{"formula": "Cr1 O6 Os1 Rb1", "sg": "P312", "xc": "r2SCAN", "V/N [Å³/atom]": 15.7}
{"formula": "K2Hg(BrO3)2(NO3)2", "sg": "Pnnm", "xc": "r2SCAN", "energy offset between the first and second valence bands [eV]": 0.00}
{"formula": "6H-perovskite LiBa3Ir2O9", "xc": "r2SCAN", "bulk modulus B [GPa]": 89}
{"formula": "Mn2 Se3", "sg": "R-3m", "xc": "HSE06", "theoretical spin-resolved band gap (one channel) [eV]": 2.12}
{"formula": "Li1 Pa1 Pb2 S5", "sg": "Cmc2_1", "xc": "r2SCAN+rVV10", "V/N [Å³/atom]": 24.3}
{"formula": "Rb2PbU3O12", "sg": "R-3m", "xc": "r2SCAN shifted to the HSE06 gap", "threshold energy for direct absorption of 1 per micrometer [eV]": 3.49, "theoretical onset energy in excess of the band gap Eg [eV]": 0.38, "threshold energy for direct absorption of 10 per micrometer [eV]": 3.58, "direct optical absorption coefficient α at λ = 589 nm [per μm]": 0.00, "limiting efficiency of a 0.5-micrometre-thick solar cell based on the direct absorption spectrum [%]": 1.4}
{"formula": "As2 Bi3 O10", "sg": "P-1", "xc": "HSE06", "theoretical Eg (direct) [eV]": 1.00, "theoretical band gap including spin-orbit coupling [eV]": 0.96}
{"formula": "Ta13Nb3", "sg": "Amm2", "xc": "r2SCAN", "unscreened Drude plasma frequency ħω_p [eV]": 8.08, "lowest principal unscreened plasma frequency [eV]": 8.03, "lowest plasmon energy [eV]": 21.64, "plasmonic quality factor −ε1/ε2 at 633 nm": 0.54, "solar absorptance of an opaque sample [%]": 32, "visible light transmittance of a 10 nm film [%]": 42}
{"formula": "K6 P4 Tc1", "sg": "P6_3mc", "xc": "r2SCAN+rVV10", "Tc 4d partial density of states at the Fermi level per eV per Tc atom": 1.80, "P 3p partial density of states at the Fermi level per eV per P atom": 0.54}
{"formula": "KOCN", "sg": "R3m", "xc": "r2SCAN", "distance between the nearest carbon and nitrogen atoms [Å]": 1.19, "distance between the nearest carbon and oxygen atoms [Å]": 1.22, "distance between the nearest potassium and nitrogen atoms [Å]": 2.79}
{"formula": "Co1 Ir1 Ta1", "sg": "P6_3/mmc", "xc": "r2SCAN", "interband ε2 at 0.5 eV": 31, "interband ε2 at 0.75 eV": 24, "interband ε2 at 1 eV": 25, "interband ε2 at 1.25 eV": 31, "interband ε2 at 1.5 eV": 24, "interband ε2 at 2 eV": 32}
{"formula": "Ag2 Cl4 Co1", "sg": "I-42m", "xc": "r2SCAN+U+rVV10", "distance between the nearest cobalt and chlorine atoms [Å]": 2.29, "distance between the nearest silver and chlorine atoms [Å]": 2.59}